First-principles data

Crystal & Space group & Case & Method & Remark & Result \\
\hline
(CH3)2NNH2 adsorbed on Ru(0001) precovered with 2.5 acac per nm² & - & 1.59 nm² cell, acac: acetylacetonate & rev-vdW-DF2 & - & smallest bond length between N of the adsorbate and Ru of the surface 2.19 Å; maximum C-N bond length within the adsorbate 1.48 Å; d_N–N of the adsorbed species 1.48 Å \\
argutite (GeO2) & - & Si_Ge-Va_Ge, charge -2, spin 1, about C1 symmetry, nucleus: O with 2 Ge at 1.90 to 1.91 Å, with the most spin & DFT-HSE06 & - & Fermi contact hyperfine coupling a_iso of ¹⁷O -28.2 MHz; axial component of the ¹⁷O hyperfine tensor, (A∥ − A_iso)/2 -66.4 MHz; spin-up minus spin-down electron count in the atom's Voronoi cell 0.881 electrons; PAW-sphere s spin population of the atom 0.014 electrons; l = 1 component of the spin population in the atom's PAW sphere 0.711 electrons \\
H diffusion along the coincidence interface of Mo(110) with TiN(001) & - & matched at 12:10 surface cells, rotated by 26.2°, TiN strained by -1.9% and -4.1% & DFT-r2SCAN & this method missed its lab check; an idealized interface & sum of migration energy along [-111] and any defect formation energy 0.57 eV; sum of migration energy along [1-12] and any defect formation energy 0.57 eV; minimum activation energy over directions, referenced to bulk diffusion 0.40 eV; activation energy of the triple product sδD_gb minus that of bulk diffusion (easiest direction) -0.54 eV \\
rutile SnO2 with 3.1 substitutions per nm² (2 F for one O) on its originally clean (110) facet & - & 1.29 nm^2 surface supercell & r2SCAN+rVV10 & from a provisional projection; sensitive to the slab's thickness & ⟨ICOHP⟩ of F–Sn bonds, added F bound to 2 Sn -3.72 eV; ICOBI-derived mean bond order of F–Sn bonds formed by added F having 2 Sn in the first coordination shell 0.34 \\
bilayer of GaSe-type GaInS2 (S-Ga-In-S from the bottom) on GaSe midway between AbbA BaaB and AbbA CbbC stacking & - & stacking listed bottom to top, anions in uppercase, layers strained to a common in-plane lattice constant & r2SCAN+rVV10 & not checked against measurements & total energy relative to AbbA BaaB stacking 15.32 meV per unit cell; vertical distance between the nearest atomic planes of adjacent layers 3.345 Å; electrostatic potential jump from the vacuum below to the vacuum above -388.7 mV \\
reaction MoO2(acac)2* + H* → MoO2(acac)* + Hacac* on Mo(111) & - & Hacac: acetylacetone (enol), acac: acetylacetonate & harmonic transition-state theory on optB88-vdW//rev-vdW-DF2 & the same calculation in rev-vdW-DF2 missed its lab check on barriers; probably too high; only an estimate, as no saddle converged & common logarithm of the rate constant of the forward reaction in s⁻¹ per site, at 200 °C and unit coverages 3.7; common logarithm of the rate constant of the forward reaction in s⁻¹ per site, at 300 °C and unit coverages 5.7; common logarithm of the rate constant of the forward reaction in s⁻¹ per site, at 400 °C and unit coverages 7.2; log10(k_rev/s⁻¹) at 300 °C, per site at unit coverages 6.8 \\
aqueous oxidation of the Si-As bond of SiH2(OH)-AsH2 (a cluster model of arsenic-doped silicon) by H2O2 with HF & - & +3 explicit H2O, [preassociated etchant] = 1 M, stepwise oxidation & ωB97M-V/C-PCM//B3LYP-D4 & this method missed its lab check & Gibbs free energy of the reactant complex relative to the separated reactants at 25 °C 20.0 kJ/mol; relative Gibbs energy of the intermediate adduct (25 °C, separated reactants taken as zero) 80.5 kJ/mol; TS2 Gibbs energy relative to the reactant asymptote, As-O forming, Si-As breaking, O-O breaking, 2 H transfers, 25 °C 84.1 kJ/mol; free energy of the product complex with respect to the isolated reactants at 25 °C -378.0 kJ/mol \\
CH3CHCHN(CH3)CH3 adsorbed on Ni/Si-terminated NiSi(010) (axes b < a < c) & - & - & optB88-vdW//rev-vdW-DF2 & the same calculation in rev-vdW-DF2 missed its lab check on binding energies & harmonic ΔG_ads at 200 °C, 10 Pa -0.42 eV; harmonic ΔG_ads at 300 °C, 10 Pa -0.10 eV; harmonic ΔG_ads at 400 °C, 10 Pa 0.21 eV \\
gaseous SnCl2(thf) & - & name: dichloro(tetrahydrofuran)tin & binary-encounter-Bethe (BEB) theory on Hartree-Fock orbitals with an ωB97M-V threshold & this method missed its lab check & maximum total EI cross section 21.0 Å² \\
wurtzite AlN with Be on 16.7% of the cation sites and Ge on 16.7% of the cation sites & - & stress-free, one quasi-random Al32Be8Ge8N48 cell, uniform polarization reversal through the layered hexagonal structure & DFT-PBEsol & the same calculation in r2SCAN+rVV10 missed its lab check; real films switch at far lower fields & forward-switching intrinsic Ec, from the steepest gradient of the energy–polarization path 31.2 MV/cm; ideal coercive field from the steepest point of the switching energy profile, backward 31.2 MV/cm \\
gaseous SbCl2(NEtMe) & - & name: dichloro(ethylmethylamido)antimony & G0W0@ωB97X-D3(BJ)//ωB97X-D3(BJ) & not checked against measurements & IE of occupied level 20, numbered from the top with degenerate levels merged 28.0 eV \\
initial complex formed between Ti(OH)3F and H2O in the gas phase before protolytic cleavage to Ti(OH)4 and HF & - & total electron spin 0 & PW6B95-D3(BJ)//ωB97X-D3(BJ) & not checked against measurements & H_rel (298 K, separated reactants as zero) -33.9 kJ/mol \\
amorphous HfO2 with 6.7 OH per nm² & - & O atom (in C4H10O3P; bonded to P, and to Hf of the surface) of reacted BuPO3H2 (split into C4H10O3P (on Hf) and H (on O)), coverage 0.42 per nm² & r2SCAN ΔSCF on r2SCAN+rVV10 geometries & its lab check passed, but had no case like this; one small patch, and a learned potential made the glass; other products may be lower & EB(O 1s) (adsorbate-free surface E_vac = 0, calibrated to one experimental line) 535.77 eV; O 1s core-level shift with respect to the substrate line 1.42 eV; initial-state term of ΔEB(O 1s) relative to the substrate line 0.42 eV; final-state contribution to the O 1s core-level shift relative to the substrate peak 1.00 eV \\
magnesium oxide (MgO) & No. 225 & F_O-Li_Mg, charge 0, atom: Li with 5 O at 2.00 to 2.16 Å and 1 F at 2.34 Å, part of the defect & HSE06 ΔSCF on r2SCAN geometries & such values missed their lab check, which had only other elements & Li 1s BE shift referenced to the lithium-on-magnesium defect with charge -1 0.62 eV \\
beta-Si3N4 & - & Hf_Si-Va_N, 3-coordinate N site, mean N–Si bond length 1.73 Å, spin-only moments 0 μB (charge -1) and 1 μB (charge -2), charge -2 in a higher-lying local minimum & HISS & such values missed their lab check & vertical emission energy for recombination of a conduction band electron with the defect in charge state -1 0.32 eV; vertical photoionisation energy for electron release from charge state -2 1.70 eV; vertical emission energy for radiative hole capture at charge state -2 4.92 eV; vertical photoionisation energy for hole release from charge state -1 6.30 eV \\
Rh & No. 225 & uniaxial tension along [111] superimposed on a constant hydrostatic pressure of 4 GPa, other stress components relaxed, stress and strain relative to the hydrostatic state & RPBE & past the first instability in r2SCAN & true tensile stress σ at ε = 10% 30.3 GPa; true tensile stress σ at ε = 12.5% 33.7 GPa; true tensile stress σ at ε = 15% 35.9 GPa; true tensile stress σ at ε = 17.5% 37.3 GPa; true tensile stress σ at ε = 20% 38.0 GPa; true tensile stress σ at ε = 22.5% 38.0 GPa \\
interstitially incorporated O2 molecule in amorphous InGaZnO4 prepared by melt quenching at 3 K/ps & - & - & DFT-HSE06 & a learned potential made the glass; not checked against measurements; it may sooner change its charge at most sites; a lower hop is often missed; one hop doesn't show how mobile it is; the sites that gave a value needn't be typical & standard deviation across sites next to voids of the minimum single-jump diffusion barrier of O2 (q = 0) 0.80 eV \\
clean monoclinic ZrO2(-111) surface & - & surface O atom (bonded to 3 Zr, and to Zr of the adsorbate; 0.3 Å below the adsorbate-free surface's top heavy atom) beside intact adsorbed ZrCp(NMe2)3, at a coverage of 0.75/nm² & HSE06 ΔSCF on r2SCAN+rVV10 geometries & its lab check passed, but had no case like this & EB(O 1s) (adsorbate-free surface E_vac = 0, calibrated to one experimental line) 535.42 eV; O 1s core-level shift with respect to the substrate line 0.24 eV \\
gas-phase dissociative ionization e⁻ + Ru(NH2)(hfac)(CO)2 → Ru(NH2)(hfac)(CO) + CO⁺ + 2 e⁻ & - & hfac: hexafluoroacetylacetonato & r2SCAN-D4//ωB97X-D3(BJ) & not checked against measurements; a ground state's spin is unsure & minimum energy thermochemically required for the reaction at 0 K 15.64 eV \\
bare Ir(111) surface & - & ordered monolayer of the phosphonic acid C6H2F5O3P (R-PO(OH)2 → RPO3H* + ½ H2, R = pentafluorophenyl), 1-molecule cell, 2.62 molecules/nm² & rev-vdW-DF2 & this kind of calculation missed its lab check; such changes were mostly too negative & overlayer-induced change in work function ΔW -0.69 eV \\
first transition state in the aqueous cleavage of the Ge-O bond of Ge(OH)3-OSiH3 (a cluster model of SiGe's oxide) by HF2⁻ & - & 4 further explicit waters, etchant at 1 mol/L, associative path; at this point: Ge-F forms & B3LYP-D4/C-PCM & - & Ge–O_LG distance (LG: leaving group) 1.788 Å; magnitude of the imaginary frequency ν‡ 104 cm⁻¹; forming Ge–F bond distance 2.423 Å; angle between the forming bond and the leaving-group bond 171 ° \\
wz-ZnO with Al and compensating vacancies on 4.17% and 2.08% of the cation lattice sites, respectively & - & σ = 0, single SQS configuration, Zn45Al2O48 & DFT-HSE06 & not checked against measurements & unit-cell edge length a 3.242 Å; lattice constant c 5.206 Å \\
zinc-blende ZnS & F-43m & Ag on Zn's site next to a vacancy of S, in its lowest form at each charge & DFT-r2SCAN & not checked against measurements & lowest principal elastic dipole moment at charge +1 and EF = Ev (positive sign: defect expands the lattice) 7.2 eV; second-largest principal value of the elastic dipole tensor Pij at q = +1 with the Fermi level at the valence band edge (positive sign for expansion) 12.0 eV; most positive principal value of the elastic dipole tensor for charge state +1, Fermi level pinned at the VBM (positive for an expansive defect) 12.0 eV \\
V_O with added H near the a-HfO2/a-Al2O3 interface & - & 0.9 Å into the a-HfO2 from interface 1 & DFT-r2SCAN & one site in one model; the passivant doesn't stay bonded at the defect; this method missed its lab check & length of the O-H bond, charge +3 0.983 Å; harmonic-approximation O-H stretch wavenumber ν̃ at q = +3 3335 cm⁻¹; anharmonic O-H stretch vibration wavenumber, q = +3 3024 cm⁻¹; harmonic ω(O-D) at charge state +3 2428 cm⁻¹; anharmonic fundamental O–²H stretch wavenumber, charge state +3 2265 cm⁻¹ \\
amorphous In2O3 & - & O atom (bonded to 3 In; 3.30 Å from the defect) at an O vacancy holding one H (charge +1; as H on metal; the missing O was bonded to 4 In; nearest metals In at 2.3 Å, In at 2.4 Å, In at 2.5 Å, In at 2.6 Å and In at 3.5 Å) & LAK on r2SCAN geometries & such values missed their lab check; a learned potential made the glass & ¹⁷O QCC (C_Q) 4.92 MHz \\
NbC & Fm-3m & Au on C's site & DFT-r2SCAN & not checked against measurements & dissolution energy of Au with bulk Au and diamond as reference states 4.32 eV \\
H adsorbed on clean GaAs(110), coverage 5.9 nm⁻² & - & 1.35 nm^2 surface supercell & HSE06//r2SCAN+rVV10 & r2SCAN+rVV10 missed its lab check on level shifts & vacuum level shift relative to the unmodified surface, referenced to the electrostatic potential deep in the slab -0.13 eV \\
a 2-atom Nb cluster on θ-TaN(0001), with a full layer of NH in the places of the next N & - & lowest flat-lying form & DFT-PBEsol & an idealized termination & shortest Nb-Nb internuclear distance in the cluster 2.60 Å; distance to the nearest surface N atom 1.98 Å; total Bader charge of the cluster 1.94 e; total Hirshfeld spin moment of the cluster 0.0 μB; adhesion energy relative to the free cluster frozen in its supported geometry (positive = bound) 8.24 eV \\
ordered Hf0.5Zr0.5O2 & No. 7 & La_Zr-Si_Hf, defect with net charge -1 in the polar orthorhombic polymorph, (001) planes occupied alternately by hafnium and zirconium & DFT-r2SCAN & - & net atomic charge from Bader analysis for one O atom 3.2 Å from the center of the defect -1.29 e; Bader charge of one O atom 3.3 Å from the defect center (3rd highest of 3 distinct values at that distance) -1.52 e; QTAIM charge on one O atom 3.3 Å away from the defect center (2nd highest of the 3 different values there) -1.36 e; net Bader charge on a single O atom 3.3 Å from the defect centre, highest in value among 3 inequivalent sites there -1.29 e; net atomic charge from Bader analysis for one O atom 3.4 Å from the center of the defect -1.31 e; net atomic charge from Bader analysis for one O atom 3.9 Å from the center of the defect -1.33 e \\
elementary step *Si3H8 → *SiH3SiH2SiH2 + *H on Si-terminated C54-TiSi2(111) in the presence of 3.7 preadsorbed N(CH3)2 per nm² & - & cell cross-section 1.36 nm^2 & harmonic transition-state theory on RPBE//rev-vdW-DF2 & the layer rearranges into a higher form than its reference, and a lower one may exist; an adsorbed state may be short-lived; the surface itself rearranges & log10(k_rev/s⁻¹) at 300 °C, per site at unit coverages 2.7 \\
amorphous multicomponent oxide with In, Ga and Zn cations in a mole ratio of 1:3:2 & - & O atom (neighbours Ga at 1.83 Å (which has 4 O), Zn at 2.03 Å (4 O), Zn at 2.06 Å (4 O), In at 2.30 Å (6 O)), sample 5, generated by quenching, no defect introduced, smeared by 1 eV, energy axis anchored to the peak position measured for ZnO & r2SCAN with a full core hole & not checked against measurements; a learned potential made the glass & peak absorption cross section at the oxygen K edge (1st peak out of 3) 1.29 Mb; cross section at the 2nd of 3 maxima in the O K-edge NEXAFS 0.54 Mb; O K-edge absorption cross section at the 3rd of 3 peaks 0.36 Mb \\
Aurivillius-phase Ta2Bi2SrO9 & No. 36 & Ce_Sr center & DD-RSH-CAM & less sure for a partly filled d or f shell; not checked against measurements & charge-state transition level (+1/+2) referenced to the VBM 1.99 eV; charge-state transition level (+1/+2) under the CBM 2.44 eV \\